HSE06-D3//r2SCAN+rVV10 gives EtSH adsorbed on Ge(100)-(2×1), with one OH and one H on each dimer, and every OH on the same side of the row (molecular adsorption, coverage 0.78 nm⁻²) (remark: not checked against measurements) an adsorption energy (negative if bound) of -0.63 eV.